Crystal	Space group	Case	Theory	Energy relative to the unstrained structure [meV atom⁻¹]	Average in-plane normal stress (+ tensile, − compressive) [GPa]
LiBeAs	P4/nmm	under biaxial strain of +1.5% in the (110) plane	PBEsol+D3(BJ)	1.735	1.321